## polar Pca2₁ Hf0.5Zr0.5O2 containing Sc on 6.25% of cation sites together with compensating O-site vacancies on 1.56% of O sites, (111) film at 0% biaxial strain, one quasi-random Hf15Zr15Sc2O63 cell
r2SCAN+rVV10 results
volume per cation site: 33.51 Å³
mean polar displacement of the anions from their fluorite sites: 0.272 Å
mean in-plane stress (positive if tensile): 0.1 GPa

## monoclinic HfO2, Ni at the Hf position, net spin 2 μB at charge -2 and 1 μB at charge -3
DFT-r2SCAN results
remark: such values missed their lab check
relaxation energy (charge -2, from the geometry of charge -3): 1.62 eV

## wz-ZnO, (0001) film at 0% biaxial strain, single domain
DFT-r2SCAN results
remark: not checked against measurements
piezoelectric constant e33: 1.26 C/m²
piezoelectric constant e31: -0.64 C/m²
piezoelectric constant e15: -0.50 C/m²
piezoelectric constant e31,f of a clamped film: -1.28 C/m²

## clean Ir(111) surface, Zr atom (bonded to 3 N and 5 C) of intact adsorbed ZrCp(NMe2)3, coverage 0.98 per nm²
r2SCAN ΔSCF on r2SCAN+rVV10 geometries results
remark: not checked against measurements; at best metastable, as a reacted form is lower; less sure for a transition metal in a compound
core-level Zr 3d5/2 binding-energy shift (relative to Zr bonded to 3 N and 5 C in gaseous ZrCp(NMe2)3, after adding the adsorbate-free surface's work function): 0.77 eV
initial-state part of the Zr 3d5/2 shift (relative to Zr bonded to 3 N and 5 C in gaseous ZrCp(NMe2)3, after adding the adsorbate-free surface's work function): 3.11 eV
final-state (screening) part of the Zr 3d5/2 shift (relative to Zr bonded to 3 N and 5 C in gaseous ZrCp(NMe2)3, after adding the adsorbate-free surface's work function): -2.34 eV

## gas-phase reaction CH3C(CH2)NC(CH3)NCCH2 → CH3C(CH2)NCCH2 + CH2CNH
r2SCAN-D4//PBE0-D3(BJ) results
remark: not checked against measurements
reaction enthalpy at 298 K: 120.0 kJ/mol

## amorphous oxide of In and Zn in the atomic ratio 1:1, O atom (bonded to 2 In and 2 Zn; 2.36 Å from the defect) at interstitial H (charge -1; as H on metal; nearest metals Zn at 1.6 Å, In at 2.1 Å, In at 2.3 Å, Zn at 2.6 Å and Zn at 3.1 Å)
HSE06 on r2SCAN geometries results
remark: such values missed their lab check; a learned potential made the glass; usually not the lowest form at this charge; includes a lasting rearrangement of the glass
quadrupole coupling C_Q of ¹⁷O: 3.86 MHz

## In2O3 (Ia-3) with F on 2.08% of the O sites (9.5×10²⁰ cm⁻³), periodic array of neutral dopants, at the undoped r2SCAN lattice
DFT-r2SCAN results
remark: not checked against measurements
mean linear lattice strain if the cell were freed: 0.221 %
linear lattice strain per dopant density: 2.31 Å³
calculated change in the band gap from the dopants' lattice strain alone: -0.038 eV

## Σ5 (001) coincidence-site-lattice twist boundary decorated with tantalum in body-centred cubic molybdenum, substituting for Mo, 1.01 solute atoms per nm²
DFT-r2SCAN results
shortest Ta-Mo distance: 2.72 Å
Bader charge of the Ta solute: 0.73 e
expansion normal to the boundary, relative to the clean one: 0.02 Å